According to r²SCAN+rVV10, marcasite-type FeP₂ has a G of 172 GPa and an elastic modulus (E) of 398 GPa.
According to Boltzmann transport with scattering in proportion to the density of states (r²SCAN's bands fitted to HSE06's, with spin-orbit coupling), Cd₄ZnS₅ in R3m has a Seebeck coefficient at 600 K and a hole concentration of 10²¹ cm⁻³ with a scattering rate proportional to the density of states of 71 μV/K.
At the r2SCAN level, Yb₂ZnSe₄ in Fd-3m shows a mean atomic volume of 26.1 Å^3/atom.
According to r2SCAN, BaPd2Al5 in Immm has a mean atomic volume of 19.9 Å^3/atom.
At the r²SCAN, of the electrons alone, at long wavelengths level, Bi₃SbTe₆ in P2₁/m shows a birefringence δ of 1.056 and an index of refraction (n) of 4.565.
According to B3LYP, Zn₂SiS₄ in I-4 has a calculated minimum direct band gap of 4.03 eV, a theoretical density of 3.19 g/cc and a decomposition energy (negative if stable) of 55 meV atom⁻¹.
At the r2SCAN level, the (310) facet of Ho₂O₂(SO₄) in C2/c (remark: 4f levels left out) shows a valence band maximum below the vacuum level of 7.03 eV.
According to Meep, on r²SCAN, BaPb2Bi2 in R-3m has an image contrast of the mask's dense lines of 95.3 % and a two-pitch best-focus delta of the mask of 17.7 nm.
At the r2SCAN level, Ba₂HfTiO₆ in P4/mmm shows a theoretical density of 7.27 g/cc, a decomposition energy (negative if stable) of 13 meV atom⁻¹ and a cohesive energy Ec of 6.73 eV atom⁻¹.
According to r²SCAN+rVV10, In₃PTe₃ in Pmn2₁ has a bulk modulus K of 35 GPa.
At the HSE06 with independent particles level, YPdF₆ in P-1 (wavelength: 193) shows a HSE06 absorption coefficient at 193 nm of 32.65 per μm, an electronic dielectric constant ε∞ (HSE06, IPA) of 2.60 and an Abbe number νd calculated with HSE06 bands of 29.0.
According to r2SCAN, BaMgCoN₂ in C2/m has a maximum local magnetic moment of 1.65 μ_B, a volume magnetization μ0M of 0.00 T and an energy by which FM order is favored over the best competing order of -156 meV per magnetic atom.